{"formula": "L12 Fe3Pt", "xc": "LDA", "density of states within about 0.2 eV of the Fermi energy [states/eV per atom]": 1.305, "average Fermi velocity [10⁵ m/s]": 2.894, "spin polarization near the Fermi level [%]": -37.57, "largest local spin magnetic moment μ_spin [μB]": 2.571, "measured": "ordered moment = 2.7 μB (ordered fcc, for Fe)"}
{"formula": "Pd8Te", "sg": "I4/mmm, No. 139", "case": "under uniaxial strain of +1% in the [001] direction", "xc": "optB88-vdW", "calculated energy band gap [eV]": 0.0}
{"formula": "tetragonal PtS", "case": "under uniaxial strain of -1.5% in the [100] direction", "xc": "GFN1-xTB (tight binding)", "lowest optical-branch frequency at the BZ center (negative for an imaginary mode) [1/cm]": 75.43}
{"formula": "Li2SrTiO4", "sg": "I-42m, No. 121", "xc": "LDA+U", "mean atomic volume [A^3/atom]": 11}
{"formula": "Hf2WAu", "sg": "P4/mmm, No. 123", "xc": "PBEsol", "C13 [GPa]": 136.3, "C33 [GPa]": 206.4, "C44 [GPa]": 73.30, "isotropic Poisson ratio (VRH)": 0.346, "speed of sound (longitudinal, polycrystalline) [km/s]": 3.863, "transverse elastic wave velocity in the polycrystal [km/s]": 1.873}
{"formula": "ScAgCuIn", "sg": "F-43m, No. 216", "xc": "r2SCAN", "mean atomic volume [A^3/atom]": 18}
{"formula": "YTiO", "sg": "P4/nmm, No. 129", "xc": "PBEsol", "remark": "without LO-TO splitting", "top zone-centre optical mode [1/cm]": 359}
{"formula": "Ca3Cu2", "sg": "P-3m1, No. 164", "xc": "optPBE-vdW", "density of states within about 0.2 eV of the Fermi energy [states/eV per atom]": 0.864}
{"formula": "ordered AlAs0.6Sb0.4", "sg": "Imm2, No. 44", "case": "(001) plane strained biaxially by +3%, remaining dimensions unchanged", "xc": "PBEsol", "calculated direct gap E_g,dir [eV]": 0.767}
{"formula": "RbPbIrH6", "sg": "P3m1", "xc": "r2SCAN", "static dielectric constant ε_0": 20}
{"formula": "Na2AgNbO4", "sg": "I-42m, No. 121", "xc": "RPA@r²SCAN", "E_form [eV per atom]": -2.0}
{"formula": "AgCu6Ge", "sg": "P-6m2, No. 187", "xc": "MACE-MPA-0 (machine-learned potential)", "remark": "without LO-TO splitting", "top zone-centre optical mode [1/cm]": 215}